[r2SCAN] NbCsTeO6 (130) surface [Ima2] (remark: may be polar): E_surf = 1.13 J/m^2
[r2SCAN+rVV10] SiTe4O4F20 (211) surface [I-4]: E_surf = 0.09 J/m^2
[r2SCAN] Ag2Mg3Cd2I12 (silver magnesium cadmium iodide) [P2/m], (101) facet: E_surf = 0.12 J/m^2
[r2SCAN] Ti4MgC2N3 (010) surface [Immm]: E_surf = 1.46 J/m^2
[r2SCAN+rVV10] Sc4Zr9S24 (scandium zirconium sulfide) [P-3m1], (0001) facet: E_surf = 0.90 J/m^2
[r2SCAN] BiSc3S6 (bismuth scandium sulfide) [P2_1/m], (100) facet: E_surf = 0.57 J/m^2
[r2SCAN] Li3Mg2Ni2 intermetallic [R-3m], (0001) facet, no spin: E_surf = 0.80 J/m^2
[r2SCAN] YAgS2 [Pnma], (100) surface: E_surf = 0.56 J/m^2
[r2SCAN] Cu2SiSe3 (201) surface [Cc] (remark: perhaps lowered by a distortion): E_surf = 0.36 J/m^2
[r2SCAN] Sc2InGe2 (scandium indium germanide) [P4/mbm], (310) facet: E_surf = 0.80 J/m^2
[r2SCAN] α-Ti3SiC2 (0001) surface: E_surf = 2.67 J/m^2
[r2SCAN] Ti2TaO3 (titanium tantalum oxide) [P-62m], (11-22) facet: E_surf = 1.37 J/m^2